[transition-state theory with Eckart tunneling on PW6B95-D3(BJ)//ωB97X-D3(BJ)] gas-phase oxidative addition NbCp(CO)3 + SiH2Cl2 → Nb(SiH2Cl)CpCl(CO)3 (remark: the same calculation in ωB97M-V missed its lab check on rates; part of the path wasn't followed, so the barrier may be higher; overstated, as the saddle lies below the reactants; may be far slower at low pressure): log₁₀ of the second-order rate constant (cm³ molecule⁻¹ s⁻¹) in the infinite-pressure limit at 100 °C = -12.1, log₁₀ of the second-order rate constant (cm³ molecule⁻¹ s⁻¹) in the infinite-pressure limit at 200 °C = -12.9, log₁₀ of the second-order rate constant (cm³ molecule⁻¹ s⁻¹) in the infinite-pressure limit at 300 °C = -13.4, log₁₀ of the second-order rate constant (cm³ molecule⁻¹ s⁻¹) in the infinite-pressure limit at 400 °C = -13.7
[r2SCAN meta-GGA] amorphous InZnO_x (In/Zn = 1/2), Zn atom (bonded to 5 O; 3.80 Å from the defect) at an O vacancy (charge +2; the missing O was bonded to 2 In and 2 Zn; nearest metals In at 2.2 Å, Zn at 2.2 Å, In at 2.3 Å, Zn at 2.8 Å and Zn at 3.4 Å) (remark: such values missed their lab check; a learned potential made the glass): ⁶⁷Zn NQCC (C_Q) = 25.8 MHz, quadrupolar asymmetry = 0.57
[HISS] V_Si near the SiO2/4H-SiC(1-100) interface, site bonded to 3 C + 1 O, 4H-SiC region, 1.1 Å from interface 2 (remark: one site in one model; includes a wider rearrangement of the stack; its rebonding leaves an atom further out short of a bond; not converged with the cell's size; a broken-symmetry spin state; the same calculation in HSE06 missed its lab check): spacing of the (q/q−1) and (q+1/q) charge transition levels, U_eff = ε(q/q−1) − ε(q+1/q), at q = -2 = 0.62 eV, spacing of the (q/q−1) and (q+1/q) charge transition levels, U_eff = ε(q/q−1) − ε(q+1/q), at q = -3 = 1.00 eV
[HSE06 on r2SCAN+rVV10 geometries] HfS2 (P-3m1) with Cl on 5.56% of the S sites (1.7×10²¹ cm⁻³), bulk layered crystal, periodic array of neutral dopants, at the undoped r2SCAN+rVV10 lattice, no spin-orbit coupling (remark: this method missed its lab check): optical effective mass for the same electron doping modeled by a rigid Fermi-level shift in the undoped host = 0.681 m0, unscreened Drude plasma frequency of the pure host with equivalent rigid-band electron doping = 1.83 eV